Computed values

With SCAN+rVV10, we obtain for Al5As4Bi3In2 (R3m, No. 160) a theoretical energy gap of 0.0 eV.
Calculations on YAuAgAl (F-43m) with DFT-HSE06 yield a wavenumber of the lowest-lying optical phonon at the Brillouin zone centre (negative if imaginary) of 75.91 cm⁻¹.
With DFT-PBEsol, we obtain for FePtNi10 (C2/m) (-0.8% uniaxial strain along [010]) a mean density of states in a window of roughly ±0.4 eV centred on EF of 1.264 states/eV per atom, an electron spin polarization in an energy window around EF of -57.66 %, a largest local spin magnetic moment μ_spin of 2.923 Bohr magnetons, a strain energy of 0.375 meV atom⁻¹ and a uniaxial stress (+ tensile, − compressive) of -1.349 GPa.
With SCAN, we obtain for GaIrSrTi (F-43m, No. 216) a formation energy from the elements of -0.2 eV atom⁻¹.
With SCAN, we obtain for Co3PtSi8 (Pm-3m, No. 221) (remark: doubtful: it includes the strain energy of another functional's geometry) a formation energy from the elements of -0.5 eV atom⁻¹.
With DFT-PBEsol, we obtain for Al3NbTi2 (P-6m2, No. 187) a cell volume per atom of 16 Å^3/atom.
Calculations on Ir2Mg3Rh (P4/mmm, No. 123) with optB88-vdW yield a cell volume per atom of 15 Å^3/atom.
With PET-OMAD-S (machine-learned potential), we obtain for Ag2BeS4Sn (I-42m, No. 121) a wavenumber of the lowest-lying optical phonon at the Brillouin zone centre (negative if imaginary) of 57.96 cm⁻¹.
With DFT-PBEsol, we obtain for Mg2Zn2STe3 (Cm) a wavenumber of the lowest-lying optical phonon at the Brillouin zone centre (negative if imaginary) of 39.10 cm⁻¹.
With DFT-r2SCAN, we obtain for TiCoCu (Cmcm) a cell volume per atom of 12 Å^3/atom.
With PET-OMat-S (machine-learned potential), we obtain for LiCuAl2Se4 (I-42m) a C44 of 29.59 GPa, a polycrystalline Poisson's ratio ν (Hill average) of 0.299, a longitudinal wave velocity of the polycrystalline aggregate of 4.539 km s⁻¹, a transverse sound velocity vt of the polycrystalline aggregate of 2.431 km s⁻¹ and a θD from elastic constants of 285.8 K.
With PET-OMat-S (machine-learned potential), we obtain for Ag2Pb2Se3 (C2/m, No. 12) a cell volume per atom of 29 Å^3/atom.